Relaxed structures from a DFT study of a regular Si-O bond near the interface of SiO2 on GaN(1-100)

They can include metastable forms and reference structures, such as a clean host or a free molecule. Learned potentials proposed many of the starting structures, and made any amorphous part.

A reaction's end (FGa80H5N80O70Si35), relaxed in r2SCAN:
271
Lattice="12.7344 0 0 0 10.3688 0 -0.7418 0.9081 25.2844" pbc="T T T"
N 10.901 4.698 0.413
Ga 10.915 2.727 0.592
N 4.582 4.839 0.641
Ga 10.943 7.933 0.639
Ga 1.402 8.051 0.597
N 1.47 10.043 0.601
Ga 1.414 2.802 0.695
N 7.72 4.61 0.697
N 1.406 4.753 0.673
Ga 7.747 8.015 0.69
N 10.859 9.889 0.651
Ga 4.603 2.884 0.808
Ga 4.558 8.056 0.795
N 4.63 10.012 0.826
Ga 7.741 2.699 0.948
N 7.707 9.983 0.902
Ga 12.528 0.24 1.497
Ga 9.346 5.362 1.541
Ga 12.489 5.427 1.467
N 12.52 2.19 1.577
Ga 2.976 5.485 1.599
N 9.353 7.311 1.622
N 12.558 7.38 1.582
Ga 9.355 0.21 1.724
Ga 2.994 0.283 1.692
N 2.992 2.234 1.689
N 9.415 2.155 1.727
Ga 6.18 5.427 1.655
N 2.927 7.427 1.671
N 6.168 7.37 1.683
Ga 6.157 0.265 1.836
N 6.122 2.204 1.837
N 12.514 4.79 3.349
Ga 12.519 2.827 3.415
N 2.98 4.814 3.439
N 9.357 4.776 3.418
Ga 12.54 8.01 3.419
N 12.537 9.974 3.376
Ga 9.382 2.824 3.52
Ga 2.977 2.858 3.506
N 6.163 4.803 3.497
Ga 2.95 8.029 3.5
Ga 6.168 8.001 3.521
Ga 9.36 7.971 3.461
N 9.36 9.929 3.527
N 2.975 9.985 3.502
Ga 6.159 2.854 3.609
N 6.158 9.95 3.611
Ga 1.36 5.434 4.34
Ga 10.954 5.423 4.345
Ga 10.972 0.225 4.38
Ga 1.361 0.254 4.371
N 1.365 2.21 4.381
N 7.786 2.189 4.449
N 10.971 2.183 4.412
Ga 4.558 5.447 4.402
Ga 7.779 5.425 4.391
N 1.364 7.385 4.413
N 4.549 7.391 4.425
N 7.773 7.369 4.42
N 10.967 7.372 4.388
Ga 7.779 0.23 4.453
Ga 4.55 0.251 4.458
N 4.547 2.205 4.461
Ga 1.372 2.842 6.218
Ga 10.95 2.834 6.236
N 1.373 4.798 6.195
N 4.571 4.801 6.242
N 7.772 4.789 6.235
N 10.946 4.791 6.2
Ga 1.379 8.024 6.249
Ga 10.964 8.013 6.232
N 1.377 9.979 6.214
N 10.959 9.967 6.223
Ga 4.564 2.847 6.274
Ga 7.777 2.835 6.271
Ga 4.556 8.023 6.267
Ga 7.768 8.013 6.258
N 4.555 9.972 6.276
N 7.768 9.965 6.277
N 2.96 2.201 7.146
Ga -0.209 5.433 7.146
Ga 2.963 5.439 7.138
N -0.206 2.197 7.155
N 6.173 2.2 7.167
N 9.366 2.196 7.184
Ga 6.177 5.432 7.156
Ga 9.366 5.426 7.156
N -0.191 7.385 7.205
N 2.961 7.391 7.202
N 6.158 7.382 7.17
N 9.375 7.377 7.16
Ga -0.198 10.611 7.156
Ga 2.957 10.616 7.161
Ga 6.16 10.612 7.163
Ga 9.372 10.609 7.157
Ga -0.215 2.844 8.978
Ga 2.973 2.845 8.965
Ga 6.178 2.846 8.995
Ga 9.35 2.839 9.02
N -0.212 4.801 8.993
N 2.97 4.803 8.974
N 6.185 4.799 9
N 9.363 4.79 9.002
Ga 6.154 8.021 9.009
Ga 9.379 8.021 8.991
N -0.198 9.973 8.99
N 2.965 9.978 8.991
N 6.155 9.971 8.987
N 9.36 9.976 8.99
Ga -0.173 8.025 9.058
Ga 2.966 8.033 9.057
N 1.381 2.187 9.853
N 4.576 2.193 9.867
N 10.942 2.207 9.937
Ga 4.574 5.447 9.884
Ga 7.782 5.411 9.949
Ga 1.384 5.469 9.899
N 7.775 7.363 9.868
Ga 1.387 10.591 9.931
Ga 4.56 10.601 9.908
Ga 7.747 10.627 9.879
Ga 10.951 10.615 9.907
N 7.752 2.215 9.957
Ga 10.938 5.421 9.954
N 4.559 7.397 9.982
N 10.962 7.374 9.96
N 1.408 7.412 10.08
Ga 1.396 2.888 11.623
Ga 4.567 2.853 11.666
N 4.581 4.81 11.693
N 1.378 4.851 11.709
Ga 7.782 8.032 11.656
N 4.539 9.968 11.728
N 7.731 9.979 11.678
N 10.95 9.962 11.723
Ga 7.724 2.839 11.819
Ga 10.943 2.857 11.768
N 7.805 4.78 11.815
N 10.919 4.805 11.814
Ga 4.584 8.032 11.846
Ga 10.961 8.014 11.783
N 1.39 9.95 11.757
Ga 1.423 8.031 12.016
N 2.962 2.243 12.517
N -0.152 2.171 12.588
N 9.349 2.153 12.646
N 6.255 7.335 12.619
Ga 9.331 10.588 12.601
N 6.101 2.144 12.725
Ga -0.197 5.402 12.719
Ga 2.998 5.432 12.654
Ga 6.164 5.377 12.678
N 9.329 7.416 12.667
Ga 6.142 10.549 12.668
Ga -0.2 10.564 12.679
Ga 2.968 10.63 12.717
Ga 9.358 5.433 12.849
N -0.231 7.348 12.929
N 3.102 7.389 13.097
H 9.38 2.433 13.629
Si 0.051 2.764 14.213
Si 2.903 2.878 14.162
O -0.103 4.373 14.238
O 6.055 4.398 14.217
O 2.888 4.466 14.156
O 6.099 9.543 14.192
O 9.162 9.776 14.197
H 2.881 10.302 14.193
Si 5.779 2.827 14.34
Si 6.368 7.97 14.267
Si 9.216 8.181 14.271
O -0.258 9.662 14.267
Si 12.146 8.12 14.534
O 9.513 4.982 14.623
O 1.511 2.299 14.762
O 4.281 2.374 14.822
O 5.193 7.089 14.949
Si 3.618 7.517 14.888
O 7.826 7.597 14.9
O 11.624 1.989 15.007
O 10.607 7.753 14.956
O 6.666 2.083 15.432
H 0.661 4.776 15.646
O 3.678 8.96 15.666
O 2.792 6.508 15.826
O 0.17 7.501 15.809
Si 9.516 4.632 16.202
O 8.266 3.69 16.542
F 0.997 4.636 16.522
Si 11.389 2.273 16.584
O 10.816 3.771 16.667
Si 7.232 2.532 16.87
O 10.435 1.108 17.125
O 0.066 2.2 17.332
O 9.454 5.837 17.28
Si 3.859 9.18 17.283
O 7.848 1.155 17.416
Si 0.035 7.676 17.436
Si 2.722 6.456 17.465
O 0.24 9.261 17.734
O 2.707 10.264 17.655
O 3.664 7.703 17.928
O 6.238 3.087 18.01
O 1.235 6.769 18.014
O 5.243 9.688 17.976
O 3.34 5.134 18.149
O 11.389 7.264 18.139
Si 9.234 0.992 18.186
Si 10.047 6.508 18.626
Si 1.412 9.97 18.588
Si 0.443 2.378 18.889
O 9.262 9.927 18.858
O 1.576 3.463 19.087
O 8.87 7.459 19.189
O 9.367 2.193 19.27
Si 3.023 4.064 19.325
O 0.935 0.92 19.373
O 4.111 2.881 19.378
Si 5.699 2.638 19.472
Si 5.622 9.917 19.561
O 11.895 2.874 19.717
O 1.876 8.9 19.676
O 6.005 1.096 19.779
O 10.423 5.578 19.924
Si 8.575 8.881 19.868
O 6.964 9.087 19.993
Si 10.532 2.358 20.392
O 4.325 9.607 20.507
O 6.395 3.442 20.702
O 3.039 4.729 20.794
Si 2.948 8.799 20.857
O 10.813 0.893 20.974
O 3.369 7.277 21.013
O 8.152 5.353 21.163
O 5.45 5.797 21.227
Si 9.747 5.065 21.315
O 9.401 9.041 21.274
O 10.031 3.471 21.444
Si 6.683 4.79 21.536
Si 3.858 5.874 21.548
O 12.066 9.004 21.767
Si 10.692 9.887 21.811
O 2.072 9.23 22.136
O 10.348 5.731 22.704
Si 0.589 9.328 22.778
O 3.479 5.747 23.133
O 0.307 10.911 23.114
O 6.698 4.667 23.162
O 10.54 10.397 23.334
O 8.223 11.047 23.822
O 2.634 0.908 23.851
O 8.275 6.595 23.941
O 5.438 11.08 23.888
Si 9.882 6.45 24.093
O 5.631 6.811 24.125
O 0.562 8.458 24.139
Si 6.902 5.844 24.246
Si 9.758 1.032 24.288
Si 1.1 1.309 24.262
O 10.111 2.596 24.362
O 0.799 2.874 24.372
Si 4.04 6.609 24.369
O 10.452 7.909 24.362
Si 6.872 1.174 24.544
Si 4.04 1.31 24.503
O 4.095 2.905 24.55
O 3.477 8.092 24.514
H 7.051 8.724 24.466
O 6.972 2.746 24.667
H 0.699 5.993 24.988

A reaction's end (FGa80H5N80O70Si35), relaxed in r2SCAN:
271
Lattice="12.7344 0 0 0 10.3688 0 -0.7418 0.9081 25.2844" pbc="T T T"
N 10.899 4.701 0.397
Ga 10.914 2.728 0.587
N 4.579 4.848 0.633
Ga 10.939 7.932 0.642
Ga 1.4 8.046 0.615
N 10.859 9.888 0.641
N 1.472 10.037 0.602
Ga 1.412 2.799 0.687
N 7.715 4.611 0.688
N 1.404 4.752 0.669
Ga 7.747 8.02 0.689
Ga 4.601 2.89 0.805
Ga 4.558 8.069 0.813
N 4.629 10.022 0.827
Ga 7.741 2.702 0.948
N 7.706 9.99 0.898
Ga 12.527 0.239 1.496
Ga 9.343 5.363 1.536
Ga 12.487 5.424 1.465
N 12.518 2.19 1.571
Ga 2.974 5.485 1.601
N 9.35 7.311 1.621
N 12.551 7.376 1.585
Ga 9.356 0.212 1.721
Ga 2.994 0.288 1.696
N 2.99 2.238 1.685
N 9.416 2.157 1.722
Ga 6.179 5.431 1.653
N 2.928 7.427 1.679
N 6.171 7.375 1.684
Ga 6.157 0.271 1.837
N 6.12 2.21 1.833
N 12.512 4.788 3.345
Ga 12.519 2.826 3.413
N 2.979 4.814 3.439
N 9.357 4.777 3.411
Ga 12.537 8.009 3.424
N 12.536 9.973 3.372
Ga 9.383 2.825 3.519
Ga 2.975 2.859 3.506
N 6.164 4.806 3.493
Ga 2.95 8.029 3.509
Ga 6.171 8.004 3.524
Ga 9.36 7.972 3.463
N 9.361 9.93 3.522
N 2.975 9.986 3.501
Ga 6.159 2.857 3.608
N 6.158 9.953 3.609
Ga 1.357 5.432 4.341
Ga 10.954 5.422 4.345
Ga 10.972 0.225 4.38
Ga 1.36 0.253 4.371
N 1.364 2.209 4.379
N 7.786 2.191 4.446
N 10.972 2.183 4.411
Ga 4.558 5.448 4.403
Ga 7.78 5.426 4.391
N 1.361 7.383 4.413
N 4.553 7.393 4.425
N 7.774 7.37 4.422
N 10.964 7.371 4.389
Ga 7.78 0.232 4.451
Ga 4.549 0.253 4.459
N 4.547 2.207 4.457
Ga 1.371 2.839 6.219
Ga 10.952 2.834 6.238
N 1.371 4.795 6.193
N 4.573 4.801 6.239
N 7.775 4.791 6.232
N 10.947 4.79 6.199
Ga 10.963 8.012 6.236
N 1.376 9.976 6.211
N 10.96 9.966 6.221
Ga 4.564 2.848 6.274
Ga 7.78 2.837 6.271
Ga 1.377 8.02 6.252
Ga 4.563 8.023 6.269
Ga 7.771 8.015 6.261
N 4.555 9.973 6.274
N 7.768 9.966 6.272
N 2.96 2.199 7.144
Ga 2.962 5.436 7.136
N -0.205 2.194 7.158
N 6.175 2.202 7.163
N 9.369 2.199 7.184
Ga -0.209 5.429 7.155
Ga 6.179 5.434 7.154
Ga 9.37 5.426 7.159
N -0.194 7.381 7.207
N 2.967 7.388 7.19
N 6.165 7.385 7.179
N 9.374 7.378 7.164
Ga -0.197 10.607 7.158
Ga 2.954 10.614 7.162
Ga 6.16 10.613 7.16
Ga 9.371 10.611 7.153
Ga -0.211 2.841 8.986
Ga 2.971 2.84 8.967
Ga 9.358 2.843 9.024
Ga 6.181 2.851 8.992
N -0.214 4.797 9
N 2.969 4.796 8.965
N 6.188 4.805 8.995
N 9.367 4.792 9.002
Ga 2.972 8.028 9.043
Ga 6.164 8.024 9.022
Ga 9.383 8.025 8.997
N -0.198 9.963 8.989
N 2.96 9.974 8.99
N 6.153 9.973 8.981
N 9.356 9.98 8.981
Ga -0.173 8.012 9.064
N 1.384 2.175 9.859
N 4.58 2.192 9.861
N 10.948 2.21 9.946
Ga 1.386 5.449 9.914
Ga 4.568 5.446 9.874
Ga 7.786 5.42 9.945
N 7.789 7.375 9.899
Ga 1.381 10.583 9.942
Ga 4.555 10.601 9.9
Ga 7.743 10.634 9.87
Ga 10.952 10.62 9.894
N 7.755 2.224 9.953
Ga 10.938 5.411 9.977
N 1.427 7.396 10.05
N 4.563 7.396 9.979
N 10.952 7.366 9.968
Ga 1.394 2.847 11.646
Ga 4.57 2.858 11.659
N 1.382 4.803 11.713
N 4.575 4.813 11.677
Ga 7.803 8.05 11.69
N 4.535 9.966 11.717
N 7.717 9.99 11.669
N 10.924 9.954 11.691
Ga 10.97 2.847 11.795
Ga 7.738 2.872 11.809
N 7.81 4.816 11.805
N 10.907 4.797 11.839
Ga 4.58 8.031 11.842
Ga 10.986 8.013 11.79
N 1.386 9.934 11.77
Ga 1.452 8.015 11.972
N 2.982 2.219 12.525
N -0.141 2.078 12.614
N 9.351 2.17 12.633
N 6.256 7.355 12.629
Ga 9.327 10.617 12.552
N 6.117 2.169 12.715
Ga 2.989 5.394 12.664
Ga 6.16 5.398 12.65
Ga -0.236 10.467 12.71
Ga 2.967 10.613 12.715
Ga 6.132 10.573 12.654
Ga -0.196 5.361 12.769
N -0.141 7.323 12.797
N 9.362 7.484 12.802
Ga 9.361 5.464 12.882
N 3.104 7.361 13.107
H 9.359 2.428 13.623
Si 0.101 2.68 14.24
Si 2.94 2.838 14.176
O -0.061 4.255 14.222
O 2.921 4.427 14.173
O 5.971 4.451 14.187
O 12.165 9.43 14.204
O 6.015 9.572 14.184
O 9.072 9.909 14.188
H 2.886 10.257 14.186
Si 5.796 2.873 14.318
Si 6.295 8.001 14.266
F 11.264 6.306 14.413
Si 9.093 8.336 14.355
Si 12.055 7.832 14.486
O 9.121 4.909 14.613
O 1.571 2.221 14.796
O 4.332 2.34 14.829
Si 3.585 7.483 14.895
O 5.164 7.087 14.962
O 7.735 7.694 14.963
O 11.701 1.868 15.06
O 6.79 2.252 15.396
O 10.325 8.097 15.447
O 3.642 8.921 15.698
O 0.121 7.455 15.832
O 2.799 6.46 15.871
H 10.177 7.307 16.023
Si 9.286 4.671 16.187
O 10.381 3.541 16.526
Si 11.359 2.285 16.577
O 7.915 4.13 16.831
Si 7.224 2.682 16.885
O 9.695 5.957 17.13
O 8.139 1.413 17.223
O 0.004 2.722 17.28
Si 3.881 9.181 17.298
O 10.723 1.047 17.387
Si 0.087 7.667 17.437
Si 2.761 6.442 17.507
O 0.361 9.246 17.642
O 2.79 10.323 17.672
O 6.105 2.867 18.012
O 1.231 6.66 17.991
O 3.628 7.727 17.984
O 5.277 9.646 18.01
Si 9.328 1.051 18.206
O 3.388 5.12 18.193
O 11.457 7.341 18.238
Si 1.44 10.05 18.522
Si 10.109 6.538 18.618
Si 0.394 2.551 18.835
O 9.087 9.975 18.807
O 0.85 1.038 19.121
O 8.894 7.472 19.12
O 1.549 3.581 19.151
O 9.364 2.21 19.338
O 4.033 2.773 19.404
Si 3.046 4.044 19.37
Si 5.628 2.546 19.513
Si 5.618 9.849 19.612
O 1.824 9.051 19.705
O 11.884 2.941 19.763
Si 8.555 8.874 19.841
O 5.99 1.027 19.886
O 10.392 5.549 19.887
O 6.944 8.998 20.041
Si 10.546 2.371 20.437
O 4.316 9.525 20.541
O 6.306 3.466 20.673
Si 2.903 8.771 20.85
O 3.131 4.658 20.851
O 3.243 7.213 20.884
O 10.864 0.887 20.957
O 8.13 5.328 21.134
O 5.455 5.876 21.223
O 9.431 9.043 21.213
Si 9.727 5.063 21.306
O 10.033 3.479 21.49
Si 6.645 4.806 21.514
Si 3.855 5.902 21.536
O 12.066 8.976 21.779
Si 10.708 9.882 21.796
O 2.069 9.14 22.173
O 10.335 5.768 22.669
Si 0.583 9.285 22.803
O 6.661 4.672 23.139
O 3.464 5.823 23.115
O 0.316 10.874 23.121
O 10.527 10.405 23.308
O 2.637 0.902 23.843
O 8.219 11.052 23.816
O 8.264 6.577 23.917
O 5.436 11.089 23.885
Si 9.871 6.458 24.08
O 5.63 6.822 24.126
Si 6.888 5.838 24.235
O 0.54 8.424 24.167
Si 9.755 1.032 24.282
Si 1.102 1.293 24.263
O 10.111 2.595 24.356
O 0.792 2.857 24.366
Si 4.039 6.64 24.374
O 10.425 7.922 24.352
Si 6.871 1.183 24.542
Si 4.038 1.314 24.502
O 4.084 2.91 24.544
O 3.485 8.124 24.524
H 7.061 8.725 24.466
O 6.973 2.756 24.661
H 0.698 6 24.988

A reaction's end (FGa80H5N80O70Si35), relaxed in r2SCAN:
271
Lattice="12.7344 0 0 0 10.3688 0 -0.7418 0.9081 25.2844" pbc="T T T"
N 10.894 4.716 0.413
Ga 10.907 2.741 0.592
N 4.575 4.848 0.631
Ga 1.393 8.058 0.601
N 1.464 10.049 0.595
Ga 1.406 2.808 0.689
N 7.713 4.621 0.696
N 1.397 4.76 0.668
Ga 7.739 8.025 0.692
Ga 10.934 7.951 0.66
N 10.851 9.904 0.654
Ga 4.595 2.891 0.804
Ga 4.551 8.067 0.799
N 4.625 10.022 0.824
Ga 7.733 2.708 0.944
N 7.701 9.993 0.901
Ga 12.523 0.25 1.498
Ga 9.338 5.372 1.547
Ga 12.483 5.435 1.47
N 12.512 2.199 1.572
Ga 2.968 5.49 1.595
N 9.342 7.32 1.625
N 12.552 7.387 1.586
Ga 9.346 0.222 1.727
Ga 2.988 0.29 1.69
N 2.984 2.241 1.682
N 9.407 2.166 1.724
Ga 6.171 5.434 1.655
N 2.92 7.432 1.667
N 6.16 7.377 1.682
Ga 6.15 0.274 1.836
N 6.114 2.213 1.832
N 12.505 4.793 3.346
Ga 12.511 2.83 3.414
N 2.971 4.816 3.432
N 9.348 4.78 3.417
Ga 12.533 8.014 3.423
N 12.529 9.978 3.372
Ga 9.373 2.828 3.521
Ga 2.968 2.861 3.503
N 6.153 4.806 3.493
Ga 2.942 8.031 3.499
Ga 6.159 8.005 3.521
Ga 9.35 7.977 3.465
N 9.351 9.934 3.525
N 2.966 9.988 3.495
Ga 6.15 2.857 3.607
N 6.149 9.953 3.608
Ga 1.351 5.434 4.338
Ga 10.946 5.424 4.345
Ga 10.964 0.228 4.379
Ga 1.353 0.255 4.369
N 1.357 2.21 4.376
N 7.776 2.191 4.445
N 10.963 2.184 4.408
Ga 4.547 5.447 4.4
Ga 7.769 5.426 4.39
N 1.356 7.384 4.409
N 4.54 7.392 4.419
N 7.763 7.37 4.417
N 10.958 7.373 4.384
Ga 7.77 0.232 4.454
Ga 4.54 0.252 4.455
N 4.537 2.206 4.455
Ga 1.362 2.837 6.216
Ga 10.941 2.83 6.235
N 1.362 4.792 6.187
N 4.558 4.796 6.235
N 7.761 4.785 6.229
N 10.937 4.786 6.195
Ga 1.37 8.019 6.246
Ga 10.956 8.009 6.23
N 1.368 9.974 6.208
N 10.952 9.963 6.219
Ga 4.552 2.843 6.273
Ga 7.767 2.832 6.27
Ga 4.545 8.018 6.263
Ga 7.758 8.01 6.256
N 4.544 9.968 6.269
N 7.758 9.961 6.274
N 2.948 2.195 7.143
Ga 2.949 5.432 7.134
Ga 6.164 5.426 7.149
Ga 12.517 5.426 7.144
N 9.366 7.371 7.149
N 6.161 2.194 7.161
N 9.357 2.191 7.179
N 12.519 2.19 7.153
Ga 9.357 5.42 7.151
N -0.199 7.377 7.197
N 2.951 7.383 7.193
N 6.147 7.376 7.161
Ga -0.206 10.604 7.154
Ga 2.946 10.609 7.159
Ga 6.149 10.606 7.159
Ga 9.364 10.604 7.154
Ga -0.225 2.831 8.98
Ga 2.957 2.832 8.966
Ga 6.164 2.836 8.991
Ga 9.343 2.829 9.02
N -0.223 4.787 8.986
N 2.951 4.789 8.965
N 6.168 4.788 8.987
N 9.353 4.779 8.991
Ga 2.953 8.02 9.049
Ga 6.142 8.011 9.002
Ga 9.371 8.011 8.982
N -0.204 9.959 8.983
N 2.954 9.965 8.986
N 6.142 9.96 8.978
N 9.354 9.967 8.983
Ga -0.181 8.011 9.052
N 7.765 7.352 9.85
N 1.367 2.17 9.859
N 4.563 2.179 9.861
N 7.74 2.204 9.947
N 10.933 2.193 9.939
Ga 1.367 5.447 9.905
Ga 4.554 5.434 9.87
Ga 7.768 5.4 9.931
Ga 10.928 5.406 9.949
N 10.953 7.359 9.942
Ga 1.378 10.575 9.934
Ga 4.548 10.588 9.904
Ga 7.736 10.617 9.867
Ga 10.947 10.603 9.903
N 4.545 7.383 9.969
N 1.401 7.392 10.07
Ga 1.373 2.858 11.639
Ga 7.779 8.023 11.639
Ga 4.548 2.834 11.662
N 1.358 4.82 11.713
N 4.555 4.791 11.671
N 10.953 9.943 11.713
N 4.528 9.952 11.723
N 7.718 9.969 11.661
Ga 7.713 2.825 11.811
Ga 10.938 2.839 11.779
N 7.785 4.766 11.79
N 10.903 4.786 11.801
Ga 4.567 8.017 11.833
Ga 10.954 7.993 11.767
N 1.386 9.925 11.756
Ga 1.413 8.004 12.005
N 2.946 2.215 12.521
N -0.167 2.135 12.619
N 9.335 2.133 12.637
Ga 2.98 5.403 12.65
Ga 6.143 5.368 12.64
N 6.239 7.322 12.58
N 9.324 7.414 12.643
Ga 9.326 10.567 12.575
N 6.089 2.128 12.719
Ga -0.216 5.355 12.747
Ga -0.205 10.534 12.69
Ga 6.136 10.533 12.66
Ga 2.959 10.603 12.719
Ga 9.338 5.44 12.808
N -0.232 7.308 12.887
N 3.098 7.359 13.105
H 9.361 2.401 13.624
Si 2.89 2.854 14.164
O 2.877 4.44 14.153
O 5.985 4.403 14.174
Si 6.372 7.941 14.227
O 6.104 9.516 14.18
O 9.172 9.758 14.164
H 2.885 10.265 14.195
Si 0.03 2.748 14.252
Si 5.756 2.831 14.322
O -0.2 4.33 14.255
Si 9.222 8.167 14.277
O -0.225 9.597 14.264
Si 12.163 8.051 14.492
O 9.442 5.009 14.584
O 1.504 2.293 14.792
O 4.272 2.347 14.821
O 7.821 7.525 14.828
O 5.213 7.058 14.928
Si 3.637 7.466 14.884
O 10.627 7.695 14.902
O 11.649 1.909 15.068
O 6.678 2.159 15.433
O 0.196 7.358 15.729
O 3.697 8.898 15.692
O 2.875 6.425 15.853
Si 9.341 4.708 16.159
O 7.876 4.158 16.54
Si 11.339 2.278 16.607
O 10.356 3.53 16.595
F 8.983 8.993 16.661
Si 7.24 2.72 16.835
O 8.206 1.502 17.196
O 9.606 5.888 17.245
O -0.011 2.715 17.3
Si 0.139 7.571 17.345
Si 3.924 9.147 17.295
O 10.739 1.02 17.425
H 8.828 8.413 17.383
Si 2.818 6.395 17.484
O 0.446 9.148 17.539
O 2.834 10.287 17.679
O 1.272 6.568 17.928
O 3.658 7.692 17.977
O 5.322 9.605 18.007
O 6.239 2.97 18.064
Si 9.342 1.143 18.238
O 3.453 5.08 18.174
O 11.52 7.28 18.159
Si 1.459 9.969 18.477
Si 10.144 6.571 18.6
Si 0.436 2.481 18.831
O 8.985 7.658 19.003
O 8.975 10.198 19.035
O 0.806 0.934 19.065
O 1.676 3.424 19.077
O 9.469 2.373 19.291
Si 3.11 4.017 19.361
Si 5.753 2.557 19.539
O 4.165 2.81 19.479
Si 5.643 9.843 19.607
O 1.836 8.975 19.671
O 6.078 1.011 19.836
O 12.01 2.919 19.85
O 10.408 5.688 19.944
Si 8.552 8.941 19.914
O 6.932 8.947 20.089
Si 10.6 2.432 20.449
O 4.309 9.584 20.51
O 6.451 3.407 20.74
O 3.062 4.701 20.816
Si 2.921 8.786 20.834
O 3.336 7.251 20.936
O 10.79 0.928 20.983
O 8.153 5.385 21.15
O 5.453 5.78 21.215
Si 9.753 5.129 21.331
O 9.44 9.016 21.278
O 10.093 3.552 21.491
Si 6.696 4.788 21.541
Si 3.859 5.881 21.537
O 12.071 9.022 21.761
Si 10.705 9.913 21.817
O 2.071 9.186 22.138
O 10.348 5.806 22.707
Si 0.591 9.324 22.782
O 3.47 5.789 23.117
O 0.319 10.911 23.102
O 6.72 4.683 23.164
O 10.544 10.419 23.336
O 2.633 0.91 23.845
O 8.22 11.053 23.821
O 8.268 6.625 23.948
O 5.434 11.087 23.884
Si 9.875 6.489 24.109
O 5.627 6.819 24.115
O 0.552 8.459 24.144
Si 6.902 5.862 24.25
Si 9.752 1.044 24.294
Si 1.099 1.313 24.259
O 10.1 2.609 24.362
O 0.794 2.877 24.365
Si 4.036 6.629 24.367
O 10.442 7.946 24.376
Si 6.868 1.181 24.544
Si 4.037 1.317 24.5
O 4.087 2.913 24.543
O 3.479 8.113 24.513
H 7.037 8.738 24.468
O 6.964 2.754 24.663
H 0.688 6.003 24.985
